Simulation summary

We ran ωB97X-D3(BJ) on gaseous LaCp2(SH)⁺ (doublet, cation of: bis(cyclopentadienyl)(sulfanyl)lanthanum) and found that its highest Hirshfeld spin population on one cyclopentadienyl ligand is 0.38 and its Hirshfeld group spin population of the SH fragment is 0.60.